Formula & Space group & Theory & Result \\
\hline
PdPt$_{2}$Cu$_{5}$ & I4/mmm, No. 139 & r²SCAN & ε$_{2}$^inter(0.5 eV) 37; ε$_{2}$^inter(0.75 eV) 41; ε$_{2}$^inter(1 eV) 38; ε$_{2}$^inter(1.25 eV) 33; ε$_{2}$^inter(1.5 eV) 28; ε$_{2}$^inter(2 eV) 18 \\
Cu$_{2}$BSe$_{3}$ & Cmc2$_{1}$, No. 36 & r²SCAN & ε$_{2}$^inter(3 eV) 1.7; ε$_{2}$^inter(5 eV) 7.7 \\
Sc$_{6}$GeP$_{2}$Se$_{3}$ & C2/m, No. 12 & r²SCAN & ε$_{2}$^inter(3 eV) 8.4; ε$_{2}$^inter(5 eV) 9.0 \\
V$_{12}$Rh$_{3}$Ga & Pmmm, No. 47 & r²SCAN & ε$_{2}$^inter(3 eV) 18; ε$_{2}$^inter(5 eV) 9.9 \\
Sr$_{2}$Pd$_{4}$ZnSn$_{3}$ & P$\bar{4}$m2, No. 115 & r²SCAN & ε$_{2}$^inter(0.5 eV) 79; ε$_{2}$^inter(0.75 eV) 48; ε$_{2}$^inter(1 eV) 29; ε$_{2}$^inter(1.25 eV) 21; ε$_{2}$^inter(1.5 eV) 16; ε$_{2}$^inter(2 eV) 9.3 \\
Mg5Ga5Al2 & C2/m & r²SCAN & ε$_{2}$^inter(3 eV) 11; ε$_{2}$^inter(5 eV) 2.3 \\
Na$_{2}$HfReO$_{6}$ & I4/m, No. 87 & r²SCAN & ε$_{2}$^inter(0.5 eV) 1.3; ε$_{2}$^inter(0.75 eV) 0.45; ε$_{2}$^inter(1 eV) 0.19; ε$_{2}$^inter(1.25 eV) 0.06; ε$_{2}$^inter(1.5 eV) 0.01; ε$_{2}$^inter(2 eV) 0.00 \\
HfTiZnAl & P4mm, No. 99 & r²SCAN & ε$_{2}$^inter(0.5 eV) 66; ε$_{2}$^inter(0.75 eV) 62; ε$_{2}$^inter(1 eV) 37; ε$_{2}$^inter(1.25 eV) 26; ε$_{2}$^inter(1.5 eV) 22; ε$_{2}$^inter(2 eV) 19 \\
Ti$_{3}$PtGa$_{2}$ & P4/mmm, No. 123 & r²SCAN & ε$_{2}$^inter(0.5 eV) 41; ε$_{2}$^inter(0.75 eV) 32; ε$_{2}$^inter(1 eV) 31; ε$_{2}$^inter(1.25 eV) 31; ε$_{2}$^inter(1.5 eV) 26; ε$_{2}$^inter(2 eV) 22 \\
Y$_{3}$IrSn & Cmcm, No. 63 & r²SCAN & ε$_{2}$^inter(0.5 eV) 47; ε$_{2}$^inter(0.75 eV) 28; ε$_{2}$^inter(1 eV) 26; ε$_{2}$^inter(1.25 eV) 29; ε$_{2}$^inter(1.5 eV) 20; ε$_{2}$^inter(2 eV) 17 \\
Ba$_{2}$MgPd$_{3}$Sn$_{4}$ & P$\bar{4}$m2, No. 115 & r²SCAN & ε$_{2}$^inter(0.5 eV) 54; ε$_{2}$^inter(0.75 eV) 35; ε$_{2}$^inter(1 eV) 29; ε$_{2}$^inter(1.25 eV) 20; ε$_{2}$^inter(1.5 eV) 16; ε$_{2}$^inter(2 eV) 9.3 \\
HfIrGa$_{2}$ & Cmcm, No. 63 & r²SCAN & ε$_{2}$^inter(0.5 eV) 37; ε$_{2}$^inter(0.75 eV) 23; ε$_{2}$^inter(1 eV) 25; ε$_{2}$^inter(1.25 eV) 21; ε$_{2}$^inter(1.5 eV) 22; ε$_{2}$^inter(2 eV) 20 \\